Simulation summary

Formula; System; Method; Remark; Vertical ionization energy [eV]; Adiabatic ionization energy [eV]; Vertical electron affinity [eV]; Adiabatic electron affinity [eV]; Anion vertical detachment energy [eV]
gaseous GaCl(AsH3); name: (arsine)chlorogallium; B2GP-PLYP-D3(BJ)//ωB97X-D3(BJ); not checked against measurements; 9.11; 8.31; 0.08; 0.22; 0.37